{"compound": "Mo2Ti", "space_group": "P6_3/mmc", "method": "HSE06 hybrid DFT", "formation energy [eV/atom]": 0.04}
{"compound": "Ti2TaPb3O9", "space_group": "P-3m1", "method": "r2SCAN meta-GGA", "formation energy [eV/atom]": -2.50}
{"compound": "Sn3P2Se6", "space_group": "P-3", "method": "r2SCAN meta-GGA", "formation energy [eV/atom]": -0.21}
{"compound": "FeRu3WSi5", "space_group": "P4mm", "method": "OFR2", "remark": "doubtful: it includes the strain energy of another functional's geometry", "formation energy [eV/atom]": -0.37}
{"compound": "ordered Mg0.8Hg0.2Se", "space_group": "R-3m", "method": "r2SCAN meta-GGA", "formation energy [eV/atom]": -1.15}
{"compound": "ordered SnS0.5Te0.5", "space_group": "R-3m", "method": "HSE06 hybrid DFT", "remark": "doubtful: it includes the strain energy of another functional's geometry", "formation energy [eV/atom]": -0.28}
{"compound": "Cu4Pt5Co", "space_group": "P4/mmm", "method": "DFT (PBEsol)", "formation energy [eV/atom]": -0.11}
{"compound": "PtMoHfS6", "space_group": "P3m1", "method": "rev-vdW-DF2", "formation energy [eV/atom]": -0.93}